DFT results

Formula; Symmetry; Functional; Average electron effective mass [m_0]
BeAl2SiN4; I-42m; GGA-PBEsol; 0.37
Pb2CdS2Se; P-3m1; GLLB-SC; 0.28